Computed values

Formula & System & Theory & Remark & Result \\
\hline
interstitial B at the metastable form of the Σ5 (310)[001] symmetric tilt grain boundary in θ-CuAl2 & one solute atom per 0.91 nm² & r²SCAN & not checked against measurements & free-surface minus interface segregation energy per solute atom (Rice-Wang, negative = embrittling), with the most stable site on either fracture surface 0.25 eV; ΔW_sep (solute at its lowest-energy fracture-surface site) 0.04 J m⁻²; ΔE_seg,surf vs interstitial site in bulk CuAl2, most stable site on either fracture surface, negative if bound -0.52 eV \\
a shorted capacitor of polar (Pca21) Hf0.5Zr0.5O2 (001) between Mo(110) electrodes & 8 cation planes thick, ordered alloy, bcc Mo strained to fit the film, abrupt single-domain model, polarization counted from cubic fluorite, with 1/2 O removed and 1/2 N added for each outermost cation at its top interface, at the top electrode & r2SCAN+rVV10 & this method missed its lab check; includes any change in the interface's bonding & n-type Schottky barrier for P away from the electrode relative to P toward it 0.17 eV; ferroelectric modulation of the electron barrier height after scaling to a thick film (polarisation away from minus towards the electrode) 0.18 eV; screening length λ_eff 0.014 angstrom \\
reaction SiC* → C* + Si* on Si-terminated tetragonal MoSi2(112) & - & RPBE//rev-vdW-DF2 & not checked against measurements; the surface itself rearranges & reaction energy E_rxn, non-interacting separate adsorbates 0.72 eV \\
single Ni atom on freestanding 1T-HfSe2 monolayer with two Se vacancies at nearest sites on opposite faces & at the saddle point for penetration through the sheet & r2SCAN+rVV10 & - & atom-to-midplane distance of the sheet 0.46 angstrom; Bader charge on the Ni atom -0.73 e; shortest Ni-Hf distance 2.45 angstrom; sheet deformation energy 0.16 eV \\
β-Si3N4(0001) with 6.0 NH2 and 6.0 NH per nm² & F atom (in F4H2MoN; bonded to Mo) of the adsorbed product of the step N-MoF5* + NH3 → N-MoF4(NH2)* + HF (earlier: MoF6 binds at N-H and loses F as HF), coverage 0.67 per nm² & r2SCAN on r2SCAN+rVV10 geometries & the product may have lower forms; less sure, as electrons probably drifted into a level that the hole pulls down & F Bader charge (core-hole state, incl. hole charge) 0.03 e; increase in the adsorbate's Bader electron population with the core hole (an overestimate of the charge transfer) 0.37 \\
InGaZnO4 in a low-density amorphous state at 5.24 g/cm³ & O atom (bonded to 1 In and 2 Ga; 3.63 Å from the defect) at an O vacancy holding two H (charge 0; as two H on metals; the missing O was bonded to 2 Ga and 2 Zn; nearest metals Ga at 1.8 Å, Zn at 2.1 Å, Ga at 2.7 Å, Zn at 2.7 Å and Zn at 3.6 Å) & r²SCAN & not checked against measurements; a learned potential made the glass; includes a lasting rearrangement of the glass; with the core hole its sign may differ & initial-state oxygen 1s core-electron binding energy minus its mean value in the film without defects -0.04 eV; ΔEB(O 1s, initial state) with respect to the same site in the defect-free cell -0.22 eV \\
non-crystalline In–Ga–Zn oxide with [In]:[Ga]:[Zn] = 1:3:2 & Zn atom (neighbours O at 1.93, 1.96 and 1.98 Å; nearest metal Ga at 2.91 Å; 2.03 Å from the defect) at an O vacancy (charge +1; the missing O was bonded to 2 Ga and 1 Zn; nearest metals Ga at 1.9 Å, Zn at 2.0 Å, Ga at 2.2 Å, Ga at 3.7 Å and Zn at 3.9 Å) & r²SCAN & not checked against measurements; a learned potential made the glass; the isotropic part lacks core polarization; this form is never the stable one in HSE06 & zinc-67 isotropic hyperfine constant 120 MHz; principal ⁶⁷Zn hyperfine coupling constant of smallest magnitude 113 MHz; intermediate-magnitude principal value of the ⁶⁷Zn hyperfine tensor 116 MHz; ⁶⁷Zn hyperfine principal value (largest in magnitude) 131 MHz \\
H-passivated Si(001)-2×1 & neutral N atom on Si's site, slab area 2.36 nm² per cell & r2SCAN+rVV10 & includes a rearrangement of the surface; its k-points omit Γ, so the gap may be too wide & computed gap of the thin slab with its surface states (with N in the fourth atomic layer (under a dimer row)) 0.94 eV; computed gap of the thin slab with its surface states (with N in the sixth atomic layer) 0.86 eV \\
a-HfO2 with a surface OH coverage of 6.7 per nm² & methoxo(methyl)bis(methylcyclopentadienyl)hafnium adsorbed on a full inhibitor layer of aniline (bound by aniline + OH* → C6H6N* + H2O; 4.2 per nm²), lateral cell area 1.19 nm², under 10 Pa of gas & transition-state theory on rev-vdW-DF2//r2SCAN+rVV10 & not checked against measurements; one patch of a glass that a learned potential made; with estimated vibrations & lg θeq for molecular adsorption at 250 °C, with no reactions considered -9.1 \\
Ta(CH3CH(CH2)CH3)Cl4* → TaCl4* + CH3CH(CH2)CH3* on the Al-terminated Al3Ta(110) surface & - & harmonic transition-state theory on rev-vdW-DF2 & this method missed its lab check on barriers & log10 of the forward rate constant in s⁻¹ at 200 °C 7.9; log10 of the forward rate constant in s⁻¹ at 300 °C 8.8; log10 of the forward rate constant in s⁻¹ at 400 °C 9.4 \\
clean ruthenium (0001) surface & reaction C2H5O* + H2 → EtOH + H* at a full inhibitor layer of ethanol (bound by EtOH → C2H5O* + ½ H2; 5.7 per nm²), lateral cell area 1.57 nm², under 10 Pa of gas & transition-state theory on optB88-vdW//r2SCAN+rVV10 & r2SCAN+rVV10 missed its lab check on layers' densities and losses & −kB d ln k_des/d(1/T) of the gaseous product at 250 °C 0.58 eV; log10 k_des (k_des in s⁻¹) for the gaseous product at 250 °C 11.9 \\
(11-24) twin boundary of WC-structured MoP & - & r²SCAN & not checked against measurements & work of separation per unit area 3.13 J m⁻² \\